Simulation summary

[r²SCAN] amorphous InGaZnO4 of low density (4.75 g/cm³), O atom (bonded to 2 Ga and 1 Zn at 1.83 to 2.15 Å), defect-free, quenched sample 8 (remark: such values missed their lab check; a learned potential made the glass; the sign means little, as η is near 1): quadrupole coupling C_Q of ¹⁷O = -3.44 MHz, field-gradient asymmetry η = 0.93